Simulation summary

ZrCo2As2 [P4/nmm], (100) surface, 4.0 Å film | PBEsol | density of states within about 0.2 eV of the Fermi energy 0.634 states/eV per atom | maximum local spin moment 0.010 μB
Ti2Pt2NiCuAl2 [#115], Mn-for-Cu substitution, 1 in 4 | HISS | density of states within about 0.4 eV of the Fermi energy 0.319 states/eV per atom
InGaCrAlO6 [#146] | DD-RSH-CAM | maximum local spin moment 2.644 μB
β-LiSn [I41/amd], neutral Sn vacancy (site 2 of 2), 24-atom cell, Li-rich | LDA (remark: doubtful: it includes the strain energy of another functional's geometry) | E_form 0.3 eV
Mg3MoO6 [#146], Sb-for-Mg substitution (site 1 of 3), 1 in 21 | DD-r2SCANH | calculated energy gap between occupied and unoccupied states 2.694 eV | total magnetic moment per cell 3 μB | maximum local spin moment 0.573 μB
La3W2N6 [#139], neutral La vacancy (9-fold site), 33-atom cell | HSE06 | density of states within about 0.4 eV of the Fermi energy 0.236 states/eV per atom
YInV2O8 [I-4m2], Ti substituting for V (site 2 of 2), 1 in 8 | HSE06 | calculated largest E_g near the Fermi energy 3.477 eV | calculated energy gap between occupied and unoccupied states 0.735 eV | total magnetic moment per cell 1 μB | maximum local spin moment 0.232 μB
(110)-oriented Sc3RuPt2 surface [#123], 4.6 Å film | HSEsol | calculated band-gap energy 0.0 eV
zinc-blende gallium antimonide, Ag-for-Ga substitution, 3.7% Ag | r²SCAN | a 6.135 Å | doped-site bond distance d_avg, averaged over the 4 nearest neighbours 2.678 Å | ΔV/V (per-atom volumes) 0.143 %
Heusler HfPd2Al | AM05 | density of states within about 0.2 eV of the Fermi energy 0.589 states/eV per atom | average Fermi velocity 4.706 10⁵ m/s
Si7C [#121] | TASK | calculated lowest direct band-gap energy E_dir 0.771 eV
Zr2PtNiGe4 [#6], neutral Pt vacancy, 32-atom cell | HSEsol (remark: doubtful: the cell, or its vacuum, may be too small for this result) | density of states within about 0.4 eV of the Fermi energy 0.438 states/eV per atom
(101)-oriented Fe3Co2 surface [#123], 11.0 Å film | r²SCAN | magnetic moment 2.5 μB per atom
Rb4Al5In [Imm2] | PBEsol+D3(BJ) (remark: doubtful: it includes the strain energy of another functional's geometry) | energy relative to the composition-weighted average of Rb2In3 and Rb2Al3 in their I4/mmm forms 11.82 meV/atom
SrAl2Te4 [#66], Ge-for-Al substitution, 1 in 8 | BEEF-vdW (remark: doubtful: it includes the strain energy of another functional's geometry) | substitution energy 1.4 eV
Ir8Ni3 [C2/m], (001) surface, 9.3 Å film | MACE-MPA-0 (machine-learned potential) | surface formation energy 3.1 J m⁻²